DFT results

Task: estimate the PBEsol result for K2I3BrF2 (I4mm).
Answer: elastic stiffness constant C44 -3.67 GPa

Task: estimate the MACE-MPA-0 (machine-learned potential) result for TaV2W2Si10 (I4/mmm).
Answer: elastic stiffness constant C44 149.8 GPa, Poisson's ratio from the Hill-averaged bulk and shear moduli 0.242, aggregate compressional wave velocity VP 7.497 km/s, isotropic aggregate VS 4.374 km/s and Debye characteristic temperature from elastic data 607.4 K

Q: What does MACE-MPA-0 (machine-learned potential) give for BaYTi2O6 (P4/mmm)?
A: The elastic stiffness constant C44 is 77.63 GPa, the Poisson's ratio from the Hill-averaged bulk and shear moduli is 0.287, the aggregate compressional wave velocity VP is 7.258 km/s, the isotropic aggregate VS is 3.965 km/s and the Debye characteristic temperature from elastic data is 568.0 K.

Q: What does r2SCAN give for CaSc2O4 (Fd-3m)?
A: The elastic stiffness constant C44 is 77.18 GPa, the Poisson's ratio from the Hill-averaged bulk and shear moduli is 0.341, the aggregate compressional wave velocity VP is 7.884 km/s, the isotropic aggregate VS is 3.876 km/s and the Debye characteristic temperature from elastic data is 546.8 K.

Task: estimate the PET-OMat-S (machine-learned potential) result for AgCl3 (R-3m).
Answer: elastic stiffness constant C44 1.56 GPa and Poisson's ratio from the Hill-averaged bulk and shear moduli 0.422

Task: estimate the LDA result for rock salt CdO (on the lattice of CaO).
Answer: elastic stiffness constant C44 49.80 GPa, Poisson's ratio from the Hill-averaged bulk and shear moduli 0.346, aggregate compressional wave velocity VP 4.717 km/s, isotropic aggregate VS 2.289 km/s and Debye characteristic temperature from elastic data 324.4 K
Measurements on unstrained CdO (NaCl type, Fm-3m) find a Debye temperature of 255 K (298 K, diffraction, X-ray Debye-Waller factors).

Task: estimate the SevenNet-l3i5 (machine-learned potential) result for BaFeGeO6 (P312).
Answer: elastic stiffness constant C44 28.72 GPa, Poisson's ratio from the Hill-averaged bulk and shear moduli 0.349, aggregate compressional wave velocity VP 5.108 km/s, isotropic aggregate VS 2.462 km/s and Debye characteristic temperature from elastic data 339.3 K

Task: estimate the PET-OMat-S (machine-learned potential) result for HfCoIn5 (P4/mmm).
Answer: elastic stiffness constant C44 30.02 GPa, Poisson's ratio from the Hill-averaged bulk and shear moduli 0.332, aggregate compressional wave velocity VP 3.578 km/s, isotropic aggregate VS 1.797 km/s and Debye characteristic temperature from elastic data 216.3 K

Q: What does PET-MAD-S 1.6 (machine-learned potential) give for KInMo2O8 (P-3m1)?
A: The elastic stiffness constant C44 is 11.54 GPa, the Poisson's ratio from the Hill-averaged bulk and shear moduli is 0.309, the aggregate compressional wave velocity VP is 4.026 km/s, the isotropic aggregate VS is 2.115 km/s and the Debye characteristic temperature from elastic data is 269.7 K.

Q: What does PBEsol give for Co7Ag (Fm-3m)?
A: The elastic stiffness constant C44 is 145.4 GPa, the largest atomic spin magnetic moment is 1.682 Bohr magnetons, the Poisson's ratio from the Hill-averaged bulk and shear moduli is 0.304, the aggregate compressional wave velocity VP is 6.026 km/s, the isotropic aggregate VS is 3.197 km/s and the Debye characteristic temperature from elastic data is 475.2 K.

Task: estimate the PET-OMat-S (machine-learned potential) result for Ba6Tc2N6O (R-3).
Answer: elastic stiffness constant C44 17.40 GPa, Poisson's ratio from the Hill-averaged bulk and shear moduli 0.265, aggregate compressional wave velocity VP 3.678 km/s, isotropic aggregate VS 2.079 km/s and Debye characteristic temperature from elastic data 243.4 K

Q: What does MACE-MPA-0 (machine-learned potential) give for Ru8Si (I4/mmm)?
A: The elastic stiffness constant C44 is 168.9 GPa, the Poisson's ratio from the Hill-averaged bulk and shear moduli is 0.291, the aggregate compressional wave velocity VP is 6.306 km/s, the isotropic aggregate VS is 3.423 km/s and the Debye characteristic temperature from elastic data is 473.7 K.

Q: What does PET-OMat-S (machine-learned potential) give for Pb4S3 (R-3m)?
A: The elastic stiffness constant C44 is 18.29 GPa, the Poisson's ratio from the Hill-averaged bulk and shear moduli is 0.369, the aggregate compressional wave velocity VP is 2.576 km/s, the isotropic aggregate VS is 1.173 km/s and the Debye characteristic temperature from elastic data is 129.3 K.

Task: estimate the PBEsol+D3 result for CuSbN2 (I-42d).
Answer: elastic stiffness constant C44 49.30 GPa, Poisson's ratio from the Hill-averaged bulk and shear moduli 0.382, aggregate compressional wave velocity VP 5.255 km/s, isotropic aggregate VS 2.295 km/s and Debye characteristic temperature from elastic data 326.1 K

Q: What does PET-MAD-S 1.6 (machine-learned potential) give for Ag3AsS3Te (R3m) (remark: doubtful: it relaxed to a cell whose proportions differ from the given one's by over 8%)?
A: The elastic stiffness constant C44 is 2.10 GPa, the Poisson's ratio from the Hill-averaged bulk and shear moduli is 0.353, the aggregate compressional wave velocity VP is 2.042 km/s, the isotropic aggregate VS is 0.973 km/s and the Debye characteristic temperature from elastic data is 102.1 K.

Task: estimate the MACE-MPA-0 (machine-learned potential) result for Sn5SeTe4 (R-3m).
Answer: elastic stiffness constant C44 33.47 GPa, Poisson's ratio from the Hill-averaged bulk and shear moduli 0.276, aggregate compressional wave velocity VP 3.273 km/s, isotropic aggregate VS 1.822 km/s and Debye characteristic temperature from elastic data 191.0 K

Q: What does MACE-MPA-0 (machine-learned potential) give for IrPtCuAl6 (P4mm)?
A: The elastic stiffness constant C44 is 47.92 GPa, the Poisson's ratio from the Hill-averaged bulk and shear moduli is 0.322, the aggregate compressional wave velocity VP is 5.401 km/s, the isotropic aggregate VS is 2.769 km/s and the Debye characteristic temperature from elastic data is 358.5 K.

Task: estimate the PET-OMat-S (machine-learned potential) result for Al3CoNi (P3m1) (on the lattice of Al3NiPt).
Answer: elastic stiffness constant C44 63.41 GPa, Poisson's ratio from the Hill-averaged bulk and shear moduli 0.213, aggregate compressional wave velocity VP 6.230 km/s, isotropic aggregate VS 3.763 km/s and Debye characteristic temperature from elastic data 501.2 K

Q: What does MACE-MPA-0 (machine-learned potential) give for Ta4RhIn (I422) (remark: doubtful: the cell is unstable against strain in DFT)?
A: The elastic stiffness constant C44 is 32.27 GPa, the Poisson's ratio from the Hill-averaged bulk and shear moduli is 0.452, the aggregate compressional wave velocity VP is 4.058 km/s, the isotropic aggregate VS is 1.198 km/s and the Debye characteristic temperature from elastic data is 154.5 K.

Q: What does PBEsol give for CrP2 (P-6m2)?
A: The elastic stiffness constant C44 is 99.17 GPa, the Poisson's ratio from the Hill-averaged bulk and shear moduli is 0.271, the aggregate compressional wave velocity VP is 7.528 km/s, the isotropic aggregate VS is 4.222 km/s and the Debye characteristic temperature from elastic data is 581.2 K.

Task: estimate the EAM (force field) result for Ta7Cu6 (R-3m).
Answer: elastic stiffness constant C44 13.25 GPa, Poisson's ratio from the Hill-averaged bulk and shear moduli 0.395, aggregate compressional wave velocity VP 3.501 km/s, isotropic aggregate VS 1.457 km/s and Debye characteristic temperature from elastic data 199.3 K

Task: estimate the PET-OMat-S (machine-learned potential) result for Ti2Mn2Pd2AlGe (P-4m2).
Answer: elastic stiffness constant C44 74.77 GPa, Poisson's ratio from the Hill-averaged bulk and shear moduli 0.342, aggregate compressional wave velocity VP 5.452 km/s, isotropic aggregate VS 2.669 km/s and Debye characteristic temperature from elastic data 371.8 K

Task: estimate the MACE-MPA-0 (machine-learned potential) result for Mn4CoPd15 (P4/mmm).
Answer: elastic stiffness constant C44 84.25 GPa, Poisson's ratio from the Hill-averaged bulk and shear moduli 0.322, aggregate compressional wave velocity VP 4.661 km/s, isotropic aggregate VS 2.390 km/s and Debye characteristic temperature from elastic data 321.3 K

Task: estimate the vdW-DF-C09 result for AgIn3As2S2 (P-4m2).
Answer: elastic stiffness constant C44 21.78 GPa, Poisson's ratio from the Hill-averaged bulk and shear moduli 0.361, aggregate compressional wave velocity VP 3.942 km/s, isotropic aggregate VS 1.839 km/s and Debye characteristic temperature from elastic data 206.3 K

Task: estimate the SevenNet-0 (machine-learned potential) result for La2MnIr3P4 (P-4m2).
Answer: elastic stiffness constant C44 23.95 GPa, Poisson's ratio from the Hill-averaged bulk and shear moduli 0.396, aggregate compressional wave velocity VP 3.644 km/s, isotropic aggregate VS 1.513 km/s and Debye characteristic temperature from elastic data 197.2 K

Task: estimate the PET-MAD-S 1.6 (machine-learned potential) result for YAu2Al2 (I4/mmm).
Answer: elastic stiffness constant C44 36.97 GPa, Poisson's ratio from the Hill-averaged bulk and shear moduli 0.374, aggregate compressional wave velocity VP 4.006 km/s, isotropic aggregate VS 1.798 km/s and Debye characteristic temperature from elastic data 223.8 K

Task: estimate the SevenNet-l3i5 (machine-learned potential) result for LiSr2CuO4 (P4/mmm) (on the lattice of LiSr2AgO4).
Answer: elastic stiffness constant C44 31.81 GPa, Poisson's ratio from the Hill-averaged bulk and shear moduli 0.238, aggregate compressional wave velocity VP 5.183 km/s, isotropic aggregate VS 3.041 km/s and Debye characteristic temperature from elastic data 412.6 K

Task: estimate the PET-OMAD-S (machine-learned potential) result for HfZrInAl (P4mm).
Answer: elastic stiffness constant C44 80.14 GPa, Poisson's ratio from the Hill-averaged bulk and shear moduli 0.274, aggregate compressional wave velocity VP 4.587 km/s, isotropic aggregate VS 2.558 km/s and Debye characteristic temperature from elastic data 313.4 K

Q: What does PET-OMat-S (machine-learned potential) give for Fe6IrSi (R-3m) (on the lattice of Fe6IrGa)?
A: The elastic stiffness constant C44 is 48.03 GPa, the Poisson's ratio from the Hill-averaged bulk and shear moduli is 0.319, the aggregate compressional wave velocity VP is 4.973 km/s, the isotropic aggregate VS is 2.566 km/s and the Debye characteristic temperature from elastic data is 369.8 K.

Q: What does MACE-MPA-0 (machine-learned potential) give for ScIrFeB2 (I-4m2)?
A: The elastic stiffness constant C44 is 95.01 GPa, the Poisson's ratio from the Hill-averaged bulk and shear moduli is 0.303, the aggregate compressional wave velocity VP is 5.534 km/s, the isotropic aggregate VS is 2.944 km/s and the Debye characteristic temperature from elastic data is 435.6 K.

Task: estimate the PET-OMat-S (machine-learned potential) result for SrPb2Te3 (P-3m1).
Answer: elastic stiffness constant C44 30.70 GPa, Poisson's ratio from the Hill-averaged bulk and shear moduli 0.273, aggregate compressional wave velocity VP 3.072 km/s, isotropic aggregate VS 1.718 km/s and Debye characteristic temperature from elastic data 171.7 K

Task: estimate the PET-MAD-S 1.6 (machine-learned potential) result for PbZnSSe (R-3m).
Answer: elastic stiffness constant C44 31.76 GPa, Poisson's ratio from the Hill-averaged bulk and shear moduli 0.347, aggregate compressional wave velocity VP 3.663 km/s, isotropic aggregate VS 1.772 km/s and Debye characteristic temperature from elastic data 210.7 K